DFT results

We ran SevenNet-l3i5+D3(BJ) (machine-learned potential) on NaAsSe2 in R-3m and found that its Hill shear modulus is 22.76 GPa, its E_VRH is 58.53 GPa, its elastic constant C11 is 87.91 GPa, its elastic constant C12 is 31.49 GPa, its elastic constant C13 is 27.67 GPa and its elastic constant C33 is 64.95 GPa.

When PbGe3 in Cmcm is calculated with PBE, the Hill shear modulus is 25.37 GPa, the E_VRH is 63.97 GPa, the VRH Poisson's ratio is 0.261, the v_L (polycrystal) is 3.553 km s⁻¹, the transverse elastic wave velocity in the polycrystal is 2.022 km s⁻¹ and the Θ_D (elastic) is 219.2 K.

When cubic Ba2BiSbO6 is calculated with PBE, the Hill shear modulus is 58.82 GPa, the E_VRH is 151.5 GPa, the elastic constant C11 is 230.3 GPa, the elastic constant C12 is 63.30 GPa and the elastic constant C44 is 46.38 GPa.

When Sc2Zr2O7 in Fd-3m is calculated with PBEsol, the Hill shear modulus is 81.87 GPa, the E_VRH is 212.5 GPa, the elastic constant C11 is 332.9 GPa, the elastic constant C12 is 96.27 GPa and the elastic constant C44 is 63.76 GPa.

When GaBP2 in P-4m2 is calculated with PET-OMAD-S (machine-learned potential), the Hill shear modulus is 70.77 GPa, the E_VRH is 176.1 GPa, the elastic constant C11 is 217.8 GPa, the elastic constant C12 is 46.89 GPa, the elastic constant C13 is 74.35 GPa and the elastic constant C33 is 206.1 GPa.

When VTa2NbO8 in Cmmm is calculated with CHGNet 0.3.0 (machine-learned potential), the Hill shear modulus is 41.32 GPa, the E_VRH is 114.1 GPa, the VRH Poisson's ratio is 0.381, the v_L (polycrystal) is 5.446 km s⁻¹, the transverse elastic wave velocity in the polycrystal is 2.388 km s⁻¹ and the Θ_D (elastic) is 349.6 K.

When Al2TeSe in R3m is calculated with PET-OMAD-S+D3(BJ) (machine-learned potential), the Hill shear modulus is 18.65 GPa, the E_VRH is 47.37 GPa, the elastic constant C11 is 82.41 GPa, the elastic constant C12 is 23.82 GPa, the elastic constant C13 is 13.43 GPa and the elastic constant C33 is 52.76 GPa.

When Ta3WMo3 in R3m is calculated with EAM (force field), the Hill shear modulus is 99.08 GPa, the E_VRH is 260.4 GPa, the elastic constant C11 is 372.6 GPa, the elastic constant C12 is 170.5 GPa, the elastic constant C13 is 160.3 GPa and the elastic constant C33 is 372.0 GPa.

We ran MACE-MPA-0 (machine-learned potential) on HfZr2CN2 in I4mm and found that its Hill shear modulus is 165.0 GPa, its E_VRH is 408.9 GPa, its elastic constant C11 is 472.1 GPa, its elastic constant C12 is 169.0 GPa, its elastic constant C13 is 134.2 GPa and its elastic constant C33 is 533.4 GPa.

When In2AlAs2Sb in I-4m2 is calculated with PW91, the Hill shear modulus is 25.68 GPa, the E_VRH is 65.65 GPa, the elastic constant C11 is 88.91 GPa, the elastic constant C12 is 23.15 GPa, the elastic constant C13 is 37.51 GPa and the elastic constant C33 is 70.47 GPa.

We ran MACE-MPA-0 (machine-learned potential) on rutile niobium(IV) oxide and found that its Hill shear modulus is 72.56 GPa, its E_VRH is 196.9 GPa, its elastic constant C11 is 298.4 GPa, its elastic constant C12 is 209.2 GPa, its elastic constant C13 is 190.9 GPa and its elastic constant C33 is 292.5 GPa. Experiment gives NbO2 (tetragonal, I41/a) a shear modulus of 97.7 GPa (298 K, Hill average from single-crystal constants, ultrasonic pulse).

When Ti2SiGe in Pmmm is calculated with PET-MAD-S 1.6 (machine-learned potential), the Hill shear modulus is 32.93 GPa and the E_VRH is 90.81 GPa.